Crystal & Symmetry & Theory & ε′(633 nm) & Dielectric loss factor ε″ at 633 nm wavelength \\
\hline
tetragonal SrNb$_{2}$As$_{2}$ & No. 139 & r2SCAN meta-GGA & 9.3 & 14 \\
Ca2Ni4SnAs3 & P-4m2 & r2SCAN meta-GGA & -3.1 & 9.7 \\
orthorhombic Pt$_{3}$In$_{2}$As & No. 63 & r2SCAN meta-GGA & -6.1 & 13 \\
orthorhombic Mg$_{2}$CuZn & No. 63 & r2SCAN meta-GGA & -30 & 25 \\
hexagonal LaIr$_{3}$Sn$_{2}$ & No. 191 & r2SCAN meta-GGA & -3.9 & 18 \\
cubic ScPdAgZn & No. 216 & r2SCAN meta-GGA & -5.2 & 3.4 \\
rhombohedral Ba$_{2}$Cu$_{2}$Zn$_{15}$ & No. 166 & r2SCAN meta-GGA & -13 & 25 \\
orthorhombic NiCu$_{5}$Zn$_{6}$ & No. 65 & r2SCAN meta-GGA & -12 & 7.4 \\
monoclinic Sc$_{6}$SbAs$_{2}$Te$_{3}$ & No. 12 & r2SCAN meta-GGA & 6.6 & 8.5 \\
Pd6ZnAl5 & Immm & r2SCAN meta-GGA & -8.7 & 1.7 \\
TiV5Sn2 & P-4m2 & r2SCAN meta-GGA & 6.1 & 25 \\
rhombohedral La$_{3}$Ir$_{8}$Sn & No. 160 & r2SCAN meta-GGA & -11 & 31 \\